[r²SCAN+rVV10] clean TiN(100), reaction MoCl5 → MoCl4* + Cl* at a full inhibitor layer of diethyl disulfide (bound by Et2S2 → 2 C2H5S*; 2.8 per nm²), 1.78 nm² cell (remark: not checked against measurements; other bonds change too): reaction energy (from the separated reactants to the adsorbed products) = -2.29 eV
[r²SCAN+rVV10] amorphous HfO2 with 6.7 OH per nm², reaction O-H* + Hf(OiPr)4 → O-Hf(OiPr)3* + iPrOH (Hf(OiPr)4 = tetraisopropoxohafnium) at a full inhibitor layer of bis(dimethylamino)dimethylsilane (bound by SiMe2(NMe2)2 + H* → SiC4H12N* + C2H7N; 1.7 per nm²), 1.19 nm² cell (remark: not checked against measurements; a surface atom is drawn up, over an unknown barrier; one patch of a glass that a learned potential made; the top may be a constrained point on the way into the layer): transition-state energy (relative to the separated reactants) = 0.33 eV, shift of the transition-state energy by the inhibitor (inhibited less uninhibited surface, each at its best site) = 3.01 eV